First-principles data

With r²SCAN, we obtain for Cd2SrO3 (space group Immm) an average electron effective mass of 0.23 m_0.

With PBEsol, we obtain for scandium oxyorthosilicate (space group Cmc21) an average electron effective mass of 1.84 m_0.

With r²SCAN, we obtain for Zn3Se2Te (space group C222) an average electron effective mass of 0.12 m_0.

Calculations on Sc2SSeH2 (space group P-3m1) with WC yield an average electron effective mass of 0.28 m_0.

With LDA, we obtain for KAgH2 (space group R3m) (remark: doubtful) an average electron effective mass of 0.41 m_0.

With r²SCAN+D3(BJ), we obtain for Cd2MgZnS2Se2 (space group Pm) an average electron effective mass of 0.17 m_0.

With PBEsol, we obtain for Cu2BeBr2Cl2 (space group Fmm2) an average electron effective mass of 0.30 m_0.

With PBEsol, we obtain for SnGaLiS4 (space group I-4) an average electron effective mass of 0.35 m_0.